SCAN predicts that tetragonal W2CuAl5 (#123) (ε_biax = -0.8% in the (110) plane) has a calculated band gap of 0.00 eV.
PBEsol gives hexagonal ZrSiO4 (#186) (ε_biax = +3% in the (0001) plane) a calculated band gap of 4.94 eV. Measurements on unstrained ZrSiO4 (phase not stated) find a band gap of 6.5 eV.
LDA predicts that triclinic SbTiNbO6 (#2) has a calculated band gap of 2.23 eV.
PBE predicts that hexagonal Zr3C (#182) (cell parameters taken from Zr3O) has a calculated band gap of 0.00 eV.